Formula & Symmetry & Case & Functional & Remark & Result \\
\hline
cubic Rh (rhodium) & Fm-3m & [1-12]-oriented step edge on the (110) face, 1 ML high, unreconstructed & LDA on rescaled PBEsol geometries & the same calculation in r2SCAN+rVV10 missed its lab check; not converged with the slab's thickness or the k-mesh & isolated-ledge energy per unit length extrapolated from vicinal surfaces with 4.4–13.1 Å wide terraces 63.7 meV/Å \\
cubic W (tungsten) & Im-3m & [-111]-oriented step edge on the (211) face, 1 ML high, unreconstructed & RPBE on rescaled PBEsol geometries & the same calculation in r2SCAN+rVV10 missed its lab check; not converged with the slab's thickness or the k-mesh; depends on the convention for the terraces' area, here their perpendicular projection & isolated-ledge energy per unit length extrapolated from vicinal surfaces with 6.7–15.6 Å wide terraces 64.8 meV/Å \\